First-principles data

ZrTi4NbN6 [P3m1], V_Nb⁰, 48-site supercell, all Δμ = 0 relative to the elemental phases | DFT-PBEsol | formation enthalpy: 1.71 eV
Cu3N [Pm-3m], Mo substituting for Cu, 1 in 24 | SOGGA (remark: doubtful: the moment doesn't fit the electron count, so bands are partly filled on this k-mesh) | calculated ε(lowest unoccupied) − ε(highest occupied): 0.000 eV
ZrTa3Al2C2 [P3m1], Ta_Al⁰ (next to 6 Al and 6 Ta), 32-atom host supercell | r²SCAN+SOC (remark: doubtful: the average over energy may be far from the value at the Fermi level itself, and can even change the other way) | electronic DOS in a window of about ±0.4 eV centered on the Fermi energy: 0.321 states/eV per atom
TiMn2S6 [C2/m] | rVV10 (remark: without LO-TO splitting) | ω_max(Γ): 347 cm-1